LMBJ predicts that FNa3Te in Pm-3m (+0.5% isotropic strain within the (001) plane) has an electron effective mass of 0.37 m_e.
vdW-DF2 gives Hf3PtS8 in P-3m1 an electron effective mass of 0.70 m_e.